When Ag2MgCl6 in P21/c, No. 14 is calculated with r2SCAN+rVV10, the valence-band separation Ev1 − Ev2 within the VBM spin channel is 0.00 eV.